Simulation summary

An O atom (neighbours Zn at 1.92 Å (which has 4 O), Zn at 1.99 Å (4 O), Zn at 2.07 Å (5 O), In at 2.14 Å (5 O)) in non-crystalline In–Ga–Zn oxide with [In]:[Ga]:[Zn] = 1:3:6 (quenched sample no. 7, free of defects, convolved with a 1 eV broadening function, energies calibrated on the observed peak of ZnO) was studied in r2SCAN with a full core hole (remark: not checked against measurements; a learned potential made the glass), where its O K-edge XANES peak height (absolute cross section, peak 1 of 3) equals 0.97 Mb, its X-ray absorption cross-section σ at the 2nd of 3 O K-edge peaks equals 0.90 Mb and its O K-edge absorption cross section at the 3rd of 3 peaks equals 0.54 Mb.

An O atom (neighbours Ga at 1.84 Å (which has 4 O), Ga at 1.85 Å (4 O), Ga at 1.87 Å (4 O)) in amorphous In-Ga-Zn oxide (In:Ga:Zn = 1:4:1) (defect-free, quenched sample 3, 1 eV broadening, energy scale calibrated to ZnO's measured peak) was studied in r2SCAN with half a core hole (remark: not checked against measurements; a learned potential made the glass), where its O K-edge XANES peak height (absolute cross section, peak 1 of 3) equals 1.08 Mb, its X-ray absorption cross-section σ at the 2nd of 3 O K-edge peaks equals 1.42 Mb and its O K-edge absorption cross section at the 3rd of 3 peaks equals 0.47 Mb.